First-principles data

At the DFT (r2SCAN) level, Ag_i in MgIn2GeN4 (space group I-42m) (remark: with one Mg atom pushed out of its site) shows a relaxation volume Ω_rel of an interstitial silver atom of 22.7 Å^3.
At the DFT (r2SCAN) level, Ag_i in lead zirconium oxide (PbZrO3) (space group Pbam) shows a relaxation volume Ω_rel of an interstitial silver atom of 31.6 Å^3 and a net cell magnetic moment change ΔM for one added Ag atom of 0.00 Bohr magnetons.
According to DFT (r2SCAN), interstitial Ag in Sc2(CN2)3 (space group R-3c) (remark: in a cell of 22 atoms) has a relaxation volume Ω_rel of an interstitial silver atom of -0.6 Å^3.
According to r2SCAN+rVV10, Ag_i in Zn2Sn2Sb3P (space group C2) has a relaxation volume Ω_rel of an interstitial silver atom of 22.9 Å^3 and a net cell magnetic moment change ΔM for one added Ag atom of 0.00 Bohr magnetons.
According to DFT (r2SCAN), interstitial Ag in D022 TiAl3 (space group I4/mmm) has a relaxation volume Ω_rel of an interstitial silver atom of 25.4 Å^3 and a net cell magnetic moment change ΔM for one added Ag atom of 0.00 Bohr magnetons.
According to r2SCAN+rVV10, Ag_i in mercury beryllium telluride (Hg3BeTe4) (space group P-43m) has a relaxation volume Ω_rel of an interstitial silver atom of 21.1 Å^3 and a net cell magnetic moment change ΔM for one added Ag atom of 0.00 Bohr magnetons.
At the r2SCAN+rVV10 level, Ag_i in Zn5Te4Se (space group P3m1) shows a relaxation volume Ω_rel of an interstitial silver atom of 16.6 Å^3 and a net cell magnetic moment change ΔM for one added Ag atom of 0.00 Bohr magnetons.
According to DFT (r2SCAN), interstitial Ag in Dy2FeN3 (space group Immm) (remark: 4f moments left out) has a relaxation volume Ω_rel of an interstitial silver atom of 20.7 Å^3 and a net cell magnetic moment change ΔM for one added Ag atom of 0.00 Bohr magnetons.
According to DFT (r2SCAN), Ag_i in Hg2SnSiP4 (space group I-4) has a relaxation volume Ω_rel of an interstitial silver atom of 34.1 Å^3 and a net cell magnetic moment change ΔM for one added Ag atom of 0.00 Bohr magnetons.